CaNbN2 (R-3m); DFT-PBEsol; logarithmic mean energy of the phonons that couple: 22.3 meV; London penetration depth without defects: 58 nm; coherence length without defects: 16 nm; spread of the superconducting gap over the Fermi surface: 21 %; product of λ and the phonons' mean square energy: 1347 meV²